First-principles data

| crystal | symmetry | case | functional | calculated band gap [eV] |
|---|---|---|---|---|
| WRuAl2 | Amm2 | constrained to the WRuIr2 lattice | HSE | 0.0 |